Computed values

Formula & Space group & System & Theory & Remark & Surface energy γ [J m-2] \\
\hline
Y2BiO2 & I4/mmm & (101) surface, 7.4 Å film & DFT-PBEsol & - & 1.01 \\
Ba2LaSbO6 & C2/m & (010) surface, 12.1 Å film & PBE+D3(BJ) & - & 1.46 \\
L12 Au₃Pd & - & (111) facet, 7.0 Å film & DFT-PBE & doubtful: it includes the strain energy of another functional's geometry & 0.78 \\
rock-salt InN & Fm-3m & (001) surface, 11.8 Å film & PBE+D3 & doubtful: it includes the strain energy of another functional's geometry & 1.16 \\